Calculated properties

Task: estimate the r2SCAN+SOC result for a neutral carbon-site vacancy (next to 1 Hf, 3 W and 2 Zr) in W2ZrHfC4 [C2/m, #12] (32 atoms per supercell).
Answer: density of states within about 0.4 eV of the Fermi level 0.299 states/eV per atom

Q: What does vdW-DF3-opt1 give for a rhenium-for-molybdenum substitution in MoNbGe4 [C2/m, #12] (1 out of 6)?
A: The density of states within about 0.4 eV of the Fermi level is 0.340 states/eV per atom.